Simulation summary

r2SCAN + transition-state theory with a kT/h prefactor gives a Si dangling bond back-bonded to three Si atoms near the SiO2/Si(001) interface (model 3) (0.8 Å into the Si from interface 2, total charge +1, reaction: Si-H + H on an anion → bare Si + H2) (remark: one path at one site in one model; the H2 is bound to the site; the same calculation in HSE06 missed its lab check) a log10 of the ZPE-corrected reverse rate constant in s⁻¹ at 125 °C of 10.3 and a log10 of the ZPE-corrected reverse rate constant in s⁻¹ at 400 °C of 11.6.